{"compound": "Sc(SO4)Cl", "space_group": "P4/nmm", "method": "r²SCAN+rVV10", "calculated lowest direct bandgap [eV]": 4.79}
{"compound": "Mg3WN4", "space_group": "Fmm2", "method": "HSE", "calculated lowest direct bandgap [eV]": 2.57, "crystal density [g/cm³]": 6.27, "formation energy ΔE_cp relative to the most competing phases [meV per atom]": 145}